DFT results

Si(110), with one H on each top Si atom, reaction Si-H* + HfCl4 → Si-HfCl3* + HCl, 1.25 nm² cell, gas at 10 Pa by transition-state theory on r2SCAN+rVV10 (remark: this method missed its lab check on sticking probabilities; with estimated vibrations) => log10 of the net rate per site in s⁻¹, ignoring competing reactions (150 °C) -21.9, log10 of the net rate per site in s⁻¹, ignoring competing reactions (250 °C) -17.8, log10 of the net rate per site in s⁻¹, ignoring competing reactions (350 °C) -15.0, log10 of the net rate per site in s⁻¹, ignoring competing reactions (450 °C) -12.9
Cu (111), bare, reaction [C6H5S]* + Ru(tmm)(CO)3 → [C6H5S]Ru(tmm)(CO)2* + CO (Ru(tmm)(CO)3 = tricarbonyl(trimethylenemethane)ruthenium) at a full inhibitor layer of benzenethiol (bound by PhSH → C6H5S* + ½ H2; 5.4 per nm²), less one molecule per cell,, 10 Pa gas pressure, 1.48 nm² cell by transition-state theory on r2SCAN+rVV10 (remark: not checked against measurements; a lower path may exist; from a constrained structure, not a true saddle; the final products' energy is unknown; with estimated vibrations) => log10 of the net rate per site in s⁻¹, ignoring competing reactions (150 °C) -50.5, log10 of the net rate per site in s⁻¹, ignoring competing reactions (250 °C) -41.1, log10 of the net rate per site in s⁻¹, ignoring competing reactions (350 °C) -34.6
W (110), bare, reaction [C6H5N]H* + Mo(NtBu)2(NMe2)2 → [C6H5N]Mo(NtBu)2(NMe2)* + HNMe2 (Mo(NtBu)2(NMe2)2 = bis(tert-butylimido)bis(dimethylamido)molybdenum) at a full inhibitor layer of aniline (bound by aniline → C6H6N* + ½ H2; 2.7 per nm²), 10 Pa gas pressure, 1.48 nm² cell by transition-state theory on r2SCAN+rVV10 (remark: not checked against measurements; from a constrained structure, not a true saddle; with estimated vibrations) => log10 of the net rate per site in s⁻¹, ignoring competing reactions (150 °C) -8.2, log10 of the net rate per site in s⁻¹, ignoring competing reactions (250 °C) -7.9, log10 of the net rate per site in s⁻¹, ignoring competing reactions (350 °C) -7.6
TiN(111) ending in a complete oxygen layer at the would-be nitrogen sites, with every third O atom bonded to H, reaction O-H* + Zr(NMe2)4 → O-Zr(NMe2)3* + HNMe2 (with further changes of bonds; Zr(NMe2)4 = tetrakis(dimethylamido)zirconium), 10 Pa gas pressure, 0.93 nm² cell by transition-state theory on r2SCAN+rVV10 (remark: this method missed its lab check on sticking probabilities; a lower, reacted state exists; an upper limit; no saddle was found; other bonds change too) => log10 of the net rate per site in s⁻¹, ignoring competing reactions (150 °C) 4.2, log10 of the net rate per site in s⁻¹, ignoring competing reactions (250 °C) 4.1, log10 of the net rate per site in s⁻¹, ignoring competing reactions (350 °C) 4.1, log10 of the net rate per site in s⁻¹, ignoring competing reactions (450 °C) 4.1
Ru (0001), bare, reaction [C4H9S]* + Hf(MeCp)2Me2 → Me* + [C4H9S]Hf(MeCp)2Me (Hf(MeCp)2Me2 = dimethylbis(methylcyclopentadienyl)hafnium) at a full inhibitor layer of butanethiol (bound by BuSH → C4H9S* + ½ H2; 5.7 per nm²), less one molecule per cell,, 10 Pa gas pressure, 1.57 nm² cell by transition-state theory on rev-vdW-DF2//r2SCAN+rVV10 (remark: not checked against measurements; from a constrained structure, not a true saddle; the final products' energy is unknown; with estimated vibrations) => log10 of the net rate per site in s⁻¹, ignoring competing reactions (150 °C) -50.4, log10 of the net rate per site in s⁻¹, ignoring competing reactions (250 °C) -41.3, log10 of the net rate per site in s⁻¹, ignoring competing reactions (350 °C) -35.1
amorphous Al2O3 with 7.2 F per nm², reaction Mo(PhEt)2 → Mo(PhEt)* + PhEt (Mo(PhEt)2 = bis(ethylbenzene)molybdenum), 2.22 nm² cell, gas at 10 Pa by transition-state theory on rev-vdW-DF2//r2SCAN+rVV10 (remark: this method missed its lab check on sticking probabilities; a higher saddle may lie on the way; a lower path may exist; a structure isn't fully relaxed; one patch of a glass that a learned potential made; the saddle covers only part of the step; the slab has a lower form) => log10 of the net rate per site in s⁻¹, ignoring competing reactions (150 °C) -14.9, log10 of the net rate per site in s⁻¹, ignoring competing reactions (250 °C) -12.1, log10 of the net rate per site in s⁻¹, ignoring competing reactions (350 °C) -10.3, log10 of the net rate per site in s⁻¹, ignoring competing reactions (450 °C) -8.9
bare Mo(110), reaction MoO2Cl2 → MoO2Cl* + Cl* at a full inhibitor layer of (dimethylamino)dimethyl(3,3,3-trifluoropropyl)silane (bound by SiMe2(C2H4CF3)(NMe2) → SiC7H15NF3* + ½ H2; 2.0 per nm²), 1.54 nm² cell, gas at 10 Pa by transition-state theory on optB88-vdW//r2SCAN+rVV10 (remark: not checked against measurements; an upper limit; other bonds change too; the adsorbed precursor is ionized, so this holds only at about one per cell; the inhibitors move aside, over an unknown barrier; with estimated vibrations) => log10 of the net rate per site in s⁻¹, ignoring competing reactions (250 °C) 4.2, log10 of the net rate per site in s⁻¹, ignoring competing reactions (400 °C) 4.2, log10 of the net rate per site in s⁻¹, ignoring competing reactions (550 °C) 4.1
amorphous HfO2 with 6.7 OH per nm², reaction [C6H5N]H* + ZrCp(NMe2)3 → [C6H5N]Zr(C5H5)(NMe2)2* + HNMe2 (ZrCp(NMe2)3 = (cyclopentadienyl)tris(dimethylamido)zirconium) at a full inhibitor layer of aniline (bound by aniline + OH* → C6H6N* + H2O; 4.2 per nm²), 1.19 nm² cell, gas at 10 Pa by transition-state theory on optB88-vdW//r2SCAN+rVV10 (remark: not checked against measurements; from a constrained structure, not a true saddle; one patch of a glass that a learned potential made; the final products' energy is unknown; with estimated vibrations) => log10 of the net rate per site in s⁻¹, ignoring competing reactions (150 °C) -37.0, log10 of the net rate per site in s⁻¹, ignoring competing reactions (250 °C) -31.0, log10 of the net rate per site in s⁻¹, ignoring competing reactions (350 °C) -26.8
hydroxyl-covered hexagonal La2O3(0001) (OH coverage 10.0 nm⁻²), reaction MoO2Cl2 → MoO2Cl* + Cl* at a full inhibitor layer of aniline (bound by aniline + OH* → C6H6N* + H2O; 3.3 per nm²), 10 Pa gas pressure, 1.20 nm² cell by transition-state theory on r2SCAN+rVV10 (remark: not checked against measurements; from a constrained structure, not a true saddle; other bonds change too; the constraint may raise the top; the product can fall back, so it assumes a further step that takes 1 s; the slab has a lower form; the surface has many forms, and lower ones may exist; with estimated vibrations) => log10 of the net rate per site in s⁻¹, ignoring competing reactions (250 °C) -2.4, log10 of the net rate per site in s⁻¹, ignoring competing reactions (400 °C) -4.9, log10 of the net rate per site in s⁻¹, ignoring competing reactions (550 °C) -6.6
dried non-crystalline SiO2 featuring exposed, strained Si sites and free OH groups at an areal density of 1.4 nm⁻², reaction O-H* + Ru(tmm)(CO)3 → O-Ru(CO)3(tmm·H)* (Ru(tmm)(CO)3 = tricarbonyl(trimethylenemethane)ruthenium) at a full inhibitor layer of (dimethylamino)trimethylsilane (bound by SiMe3(NMe2) → SiC3H9* + C2H6N*; 0.7 per nm²), 10 Pa gas pressure, 1.45 nm² cell by transition-state theory on rev-vdW-DF2//r2SCAN+rVV10 (remark: not checked against measurements; one patch of a glass that a learned potential made; the product can fall back, so it assumes a further step that takes 1 s; the slab has a lower form; with estimated vibrations) => log10 of the net rate per site in s⁻¹, ignoring competing reactions (150 °C) -7.5, log10 of the net rate per site in s⁻¹, ignoring competing reactions (250 °C) -8.4, log10 of the net rate per site in s⁻¹, ignoring competing reactions (350 °C) -9.2
amorphous MoO3 with 4.1 OH per nm² (a model of molybdenum's native oxide), reaction O-H* + Ru(cymene)(chd) → O-Ru(chd)(cymene·H)* (Ru(cymene)(chd) = (1,3-cyclohexadiene)(p-cymene)ruthenium), 1.46 nm² cell, gas at 10 Pa by transition-state theory on optB88-vdW//r2SCAN+rVV10 (remark: r2SCAN+rVV10 missed its lab check on sticking probabilities; a lower path may exist; a spin crossing wasn't calculated; a structure isn't fully relaxed; its electronic state is in doubt; one patch of a glass that a learned potential made; the product can fall back, so it assumes a further step that takes 1 s; with estimated vibrations) => log10 of the net rate per site in s⁻¹, ignoring competing reactions (150 °C) -11.7, log10 of the net rate per site in s⁻¹, ignoring competing reactions (250 °C) -9.5, log10 of the net rate per site in s⁻¹, ignoring competing reactions (350 °C) -8.1, log10 of the net rate per site in s⁻¹, ignoring competing reactions (450 °C) -8.2
H-passivated 4H-SiC(0001) with one H atom per top-layer Si, reaction Si-H* + Hf(NEtMe)4 → Si-Hf(NEtMe)3* + HNEtMe (Hf(NEtMe)4 = tetrakis(ethylmethylamido)hafnium), 10 Pa gas pressure, 1.56 nm² cell by transition-state theory on r2SCAN+rVV10 (remark: this method missed its lab check on sticking probabilities; a lower path may exist; on the hexagonally stacked one of this polytype's two terraces; the saddle may be that of another motion) => log10 of the net rate per site in s⁻¹, ignoring competing reactions (150 °C) -20.0, log10 of the net rate per site in s⁻¹, ignoring competing reactions (250 °C) -17.1, log10 of the net rate per site in s⁻¹, ignoring competing reactions (350 °C) -15.1, log10 of the net rate per site in s⁻¹, ignoring competing reactions (450 °C) -13.7
amorphous InGaZnO4 with 6.9 OH/nm², reaction O-H* + Ru(dmbd)(CO)3 → O-Ru(CO)3(dmbd·H)* (Ru(dmbd)(CO)3 = tricarbonyl(2,3-dimethylbutadiene)ruthenium), 10 Pa gas pressure, 1.16 nm² cell by transition-state theory on optB88-vdW//r2SCAN+rVV10 (remark: r2SCAN+rVV10 missed its lab check on sticking probabilities; a lower path may exist; one patch of a glass that a learned potential made; the product can fall back, so it assumes a further step that takes 1 s; the slab has a lower form; with estimated vibrations) => log10 of the net rate per site in s⁻¹, ignoring competing reactions (150 °C) -16.4, log10 of the net rate per site in s⁻¹, ignoring competing reactions (250 °C) -16.2, log10 of the net rate per site in s⁻¹, ignoring competing reactions (350 °C) -16.1, log10 of the net rate per site in s⁻¹, ignoring competing reactions (450 °C) -16.0
bare Pt(111), reaction [C4H7O]* + MoO2Cl2 → Cl* + [C4H7O]MoO2Cl* at a full inhibitor layer of butanal (bound by butanal → C4H7O* + ½ H2; 5.4 per nm²), less one molecule per cell,, 1.67 nm² cell, gas at 10 Pa by transition-state theory on r2SCAN+rVV10 (remark: not checked against measurements; from a constrained structure, not a true saddle; the product can fall back, so it assumes a further step that takes 1 s; the reference layer relaxed to a lower form; the top may be a constrained point on the way into the layer; with estimated vibrations) => log10 of the net rate per site in s⁻¹, ignoring competing reactions (250 °C) -10.3, log10 of the net rate per site in s⁻¹, ignoring competing reactions (400 °C) -11.1, log10 of the net rate per site in s⁻¹, ignoring competing reactions (550 °C) -11.5
wurtzite CoO(0001) with 5.7 bridging OH per nm² (a model of native cobalt oxide), reaction Ru(tmm)(CO)3 → Ru(tmm)(CO)2* + CO (Ru(tmm)(CO)3 = tricarbonyl(trimethylenemethane)ruthenium) at a full inhibitor layer of (dimethylamino)trimethylsilane (bound by SiMe3(NMe2) + H* → SiC3H9* + C2H7N; 2.8 per nm²), less one molecule per cell,, 10 Pa gas pressure, 1.40 nm² cell by transition-state theory on HSE06-D3(BJ)//r2SCAN+rVV10 (remark: not checked against measurements; with estimated vibrations) => log10 of the net rate per site in s⁻¹, ignoring competing reactions (150 °C) -14.0, log10 of the net rate per site in s⁻¹, ignoring competing reactions (250 °C) -11.4, log10 of the net rate per site in s⁻¹, ignoring competing reactions (350 °C) -9.7
β-Si3N4(0001) with 6.0 Cl and 6.0 NH per nm², reaction Ru(dmbd)(CO)3 → Ru(dmbd)(CO)2* + CO (Ru(dmbd)(CO)3 = tricarbonyl(2,3-dimethylbutadiene)ruthenium), 1.50 nm² cell, gas at 10 Pa by transition-state theory on rev-vdW-DF2//r2SCAN+rVV10 (remark: this method missed its lab check on sticking probabilities) => log10 of the net rate per site in s⁻¹, ignoring competing reactions (150 °C) -15.9, log10 of the net rate per site in s⁻¹, ignoring competing reactions (250 °C) -13.0, log10 of the net rate per site in s⁻¹, ignoring competing reactions (350 °C) -10.9, log10 of the net rate per site in s⁻¹, ignoring competing reactions (450 °C) -9.4